Simulation summary

## Cu (Fm-3m), free-standing 1.07 nm thick (100) film, 6 atomic layers, with 7.8 H atoms/nm² adsorbed in an ordered layer on the top face, 300 K, current along [011], by projection on atomic spheres
r2SCAN meta-GGA results
relative contribution of adsorbed hydrogen to the ballistic conductance: 0.9 %
fraction of the ballistic conductance carried by layer 1 from the top: 15.3 %
fraction of the ballistic conductance carried by layer 2 from the top: 17.2 %
fraction of the ballistic conductance carried by layer 3 from the top: 18.2 %
fraction of the ballistic conductance carried by layer 4 from the top: 16.9 %
fraction of the ballistic conductance carried by layer 5 from the top: 16.1 %

## bixbyite indium oxide, As substituting for O (AsO)
r2SCAN with HSE06 band edges results
remark: a further charge may be stable; this method missed its lab check
highest stable charge state: 5 e
q_min (lowest stable charge state): 0.00 e

## tetragonal LuAu2 (I4/mmm, tetragonal), relaxed using the r2SCAN functional
HSE06 + Boltzmann transport with a constant mean free path results
remark: the same calculation in r2SCAN missed its lab check
ordinary Hall coefficient R0 at 295 K in a weak field parallel to a (negative for electron-like carriers): -1.85 ×10⁻¹⁰ m³/C
initial slope dρ_H/dB of the ordinary Hall resistivity at 295 K for B ∥ c (negative if electron-like): 3.35 ×10⁻¹⁰ m³/C
orientation-averaged normal Hall coefficient at 295 K (low field, negative for n-type conduction): -0.118 ×10⁻¹⁰ m³/C

## amorphous SiO2 surface bearing 4.1 OH per square nanometer, etch step (*O)3SiF + HCl(g) + H2O(g) → (*O)2SiClF + *OH + H2O(g) (HCl breaking the Si-O back bond, with H2O as the proton's relay), 1.45 nm² slab cell, reaction at the Si with starting bonds of 1.58 Å to F and 1.60, 1.61 and 1.63 Å to O, of which the 1.63 Å one is cleaved
r2SCAN+rVV10 results
remark: one patch of a glass that a learned potential made; one site of one small amorphous model; the reference surface relaxed to a lower form; the surface is metastable, as it has a lower form
ΔE_ZPE, adsorbed reactant to TS: 0.05 eV
change in zero-point energy from the separated reactants to the transition state: 0.19 eV
zero-point vibrational energy (ZPVE) correction to the coadsorption energy of the two unreacted molecules: 0.14 eV
zero-point contribution to ΔE_rxn from separated reactants to separated products: 0.09 eV

## dissociation of adsorbed SiHCl into SiCl* and H* on Si-terminated Mo3Si(110)
r2SCAN+rVV10//rev-vdW-DF2 results
remark: not checked against measurements
reaction energy at infinite separation of the adsorbed species: 0.20 eV

## amorphous In-Ga-Zn oxide (In:Ga:Zn = 1:3:2), Zn atom (neighbours O at 1.87, 1.91 and 2.07 Å; nearest metal In at 2.93 Å; 2.19 Å from the defect) at an O vacancy (charge +1; the missing O was bonded to 2 In, 1 Ga and 1 Zn; nearest metals In at 2.1 Å, Zn at 2.2 Å, In at 2.4 Å, Ga at 3.0 Å and Zn at 3.1 Å)
HSE06 on r2SCAN geometries results
remark: not checked against measurements; a learned potential made the glass; the isotropic part lacks core polarization; this form is never the stable one in HSE06
Fermi contact term a_iso for ⁶⁷Zn: 175 MHz
⁶⁷Zn hyperfine tensor eigenvalue closest to zero: 166 MHz
⁶⁷Zn hyperfine coupling Ayy (intermediate-magnitude principal value): 168 MHz
⁶⁷Zn HFC tensor principal value of greatest magnitude: 190 MHz

## beta-Si3N4 (P63/m), Cr on Si's site, charge -2, spin 2, about Cs symmetry, nucleus: Cr with 4 N at 1.94 to 2.00 Å, part of the defect and with the most spin
r2SCAN on HSE06 geometries results
remark: transition-metal guests' couplings missed their lab check; the orbital term is left out, and may be large; in a test radical the isotropic part was over 25% off the all-electron value
isotropic ⁵³Cr hyperfine coupling constant: 17.9 MHz
⁵³Cr dipolar hyperfine coupling A_dip (A∥ = A_iso + 2A_dip): 5.25 MHz

## aqueous reaction H11N7Si4 (SMILES N[Si]12N[SiH]3N[SiH](N[SiH](N3)N1)N2) + H2O → H13N7OSi4 (SMILES N[SiH]1N[SiH]2N[SiH](N1)N[Si](N)(O)N2), 1 M undissociated species in pure water, implicit solvent only
ωB97M-V/C-PCM//B3LYP-D4 results
remark: checked against only a few measurements
reaction Gibbs energy ΔrG at 25 °C: -83.7 kJ mol⁻¹

## neutral V atom interacting with a neutral Lu atom in vacuum, lowest-energy state found, with respect to the isolated atoms
scalar-relativistic Hartree-Fock results
remark: not checked against measurements
interatomic potential energy U(r) at r = 0.7 Å: 625.0 eV
interatomic potential energy U(r) at r = 0.8 Å: 362.6 eV
interatomic potential energy U(r) at r = 0.9 Å: 215.1 eV
interatomic potential energy U(r) at r = 1 Å: 132.6 eV
interatomic potential energy U(r) at r = 1.1 Å: 85.24 eV
interatomic potential energy U(r) at r = 1.2 Å: 56.18 eV

## wurtzite ZnO (P63mc), interstitial N, net spin 1 μB at charge +2 and 2 μB at charge +1, in a metastable form at charge +2
HSE06 hybrid DFT results
remark: one charge is never the lowest (negative U)
(+1/+2) level relative to the valence band maximum: 0.05 eV
(+1/+2) level's depth below the conduction band minimum: 2.50 eV

## hexagonal tantalum nitride (TaN) (P-62m, hexagonal), Cl interstitial defect (Cl_i), lowest-energy site, Cl kicks out N and occupies its site, Cl coordinated by 5 Ta and 3 N, host N displaced off-lattice
r2SCAN meta-GGA results
net Bader charge of chlorine: -0.91 e
QTAIM atomic basin volume of Cl: 14.0 Å³

## the reaction CpH* → (Cp)* + H* on Al-terminated γ-TiAl(110)
harmonic transition-state theory on RPBE//rev-vdW-DF2 results
log₁₀(k_−1/s⁻¹), reverse step, per site with θ = 1 for each reacting adsorbate, T = 300 °C: 2.6
log10 of the reactive sticking probability at 300 °C: -10.4

## WSi2 (I4/mmm), Au on Si's site
RPBE on r2SCAN geometries results
remark: not checked against measurements; may not be converged with the cell's size
solution energy of Au relative to bulk Au and bulk Si: 2.40 eV

## cubic strontium titanate (SrTiO3) (Pm-3m, cubic), cubic perovskite structure, in tension along [110], other stresses relaxed
r2SCAN meta-GGA results
remark: in r2SCAN the structure is unstable, or nearly so, even before it's strained; run without spin, though a magnetic state lies lower at the highest stress
true stress σ at a tensile strain of 1%: 2.97 GPa
true stress σ at a tensile strain of 2.5%: 7.20 GPa
true stress σ at a tensile strain of 5%: 13.8 GPa
true stress σ at a tensile strain of 7.5%: 19.8 GPa
true stress σ at a tensile strain of 10%: 25.3 GPa
true stress σ at a tensile strain of 12.5%: 30.3 GPa

## amorphous InGaZnO_x (In/Ga/Zn molar ratio 1/3/6), Zn atom (with a share of the trapped electrons; neighbours O at 1.90, 2.06 and 2.10 Å; nearest metal In at 2.58 Å; 5.87 Å from the defect) at an O vacancy holding one H (charge -1; as H on metal; the missing O was bonded to 1 In, 1 Ga and 1 Zn; nearest metals Ga at 2.1 Å, Zn at 2.3 Å, Zn at 3.1 Å, In at 3.4 Å and Zn at 3.5 Å)
HSE06 on r2SCAN geometries results
remark: such values missed their lab check; a learned potential made the glass; it may ionize in a larger cell; metals trap two of the electrons, and in HSE06 such forms are almost never as stable as charge +1; the sign means little, as η is near 1
C_Q(⁶⁷Zn): -18.0 MHz
quadrupolar asymmetry parameter ηQ: 0.78

## clean Mo(110) surface, Mo(CO)6 adsorbed on a full inhibitor layer of 1-hexyne (bound by BuCCH → C6H9* + ½ H2; 5.9 per nm²), cell footprint 1.54 nm²
r2SCAN+rVV10 results
remark: not checked against measurements
molecular ΔE_ads (negative for binding): -0.35 eV

## amorphous In-Ga oxide (In:Ga = 1:2), Ga atom (bonded to 5 O; to 6 O without the defect; 3.74 Å from the defect) at an O vacancy (charge 0; the missing O was bonded to 1 In and 2 Ga; nearest metals Ga at 1.6 Å, Ga at 1.8 Å, In at 2.2 Å, Ga at 3.2 Å and Ga at 3.5 Å)
r2SCAN meta-GGA results
remark: not checked against measurements; a learned potential made the glass; with the core hole its sign may differ
Ga 1s binding energy shift in the initial-state approximation, relative to the Ga mean in the pristine film: 0.43 eV
Ga 1s binding energy shift without final-state effects, relative to the same atom in the absence of the defect: 0.32 eV

## V_O + N near the interface of a-SiO2 on a-InGaZnO4, d_int = 1.3 Å (in a-InGaZnO4, from interface #1)
HSE06 hybrid DFT results
remark: one site in one model
total spin moment in charge state +1: 0.00 μ_B
shortest bond distance from the N atom, to a neighbouring O, charge state +1: 1.567 angstrom
IAO charge of the N atom, charge state +1: -0.58 e

## GaN (11-20) surface, otherwise clean, reaction CH3* → CH2* + H* (decomposition of an adsorbed fragment; the group's H moves to a surface N atom that is three or more bonds from its site, and its C atom bonds to a surface Ga atom that is two bonds from its site) at two bonded surface atoms (Ga-CH3 and N-H), cell cross-section 1.14 nm² parallel to the surface
r2SCAN+rVV10 results
remark: a structure isn't fully relaxed
transition-state Bader charge of the reacting N atom: -1.54 e
transition-state Bader charge of the reacting Ga atom: 1.50 e
transition-state Bader charge of the reacting C atom: -0.75 e
transition-state Bader charge of the reacting H atom: 0.45 e

## hexagonal indium nitride (InN) (P63mc, hexagonal), Holt-type inversion domain boundary on (10-10), after a lateral shift from the ideal structure
r2SCAN meta-GGA results
expansion normal to the fault plane: 0.072 angstrom

## hydroxylated monoclinic HfO2(-111) with 2.3 × 10¹⁴ terminal and 2.3 × 10¹⁴ bridging OH cm⁻², after adsorbing 3.1 × 10¹⁴ HCl cm⁻², simulation cell with a 1.31 nm² cross-section parallel to the surface
r2SCAN+rVV10 results
remark: a rebuilt layer, which a real surface needn't reach; from a provisional projection
ICOHP_avg,before of retained O–Hf back bonds for surface O that ends up bonded to 1 added H: -4.42 eV
ICOHP_avg,after of retained O–Hf back bonds for surface O coordinated by 1 added H: -4.24 eV

## reaction TiBr4(g) + 13/2 [Al(CH3)2Cl]2(g) + 13/2 H2(g) → Al3Ti(s) + 26/3 Al(CH3)3(g) + 4/3 AlBr3(g) + 13 HCl(g)
rev-vdW-DF2 results
remark: this method missed its lab check, putting depositions too far uphill
reaction energy (electronic): 23.16 eV
free energy of reaction, ΔGr, at 200 °C and a partial pressure of 1 bar for each gas: 15.55 eV
free energy of reaction, ΔGr, at 300 °C and a partial pressure of 1 bar for each gas: 14.07 eV
free energy of reaction, ΔGr, at 400 °C and a partial pressure of 1 bar for each gas: 12.62 eV

## an isolated pair of neutral H and Ba atoms, lowest electronic state found, head-on collision, by centre-of-mass energy
scalar-relativistic MP2 results
remark: not checked against measurements; less sure, as one determinant describes the pair poorly
minimum approach distance at an energy of 1000 eV: 0.2159 angstrom

## the reaction CF3C(O)2CHC(CF3)O* → hfac* + O* on Ir(211), hfac: hexafluoroacetylacetonate
optB88-vdW//rev-vdW-DF2 results
remark: not checked against measurements
reaction energy at infinite separation of the adsorbed species: -1.05 eV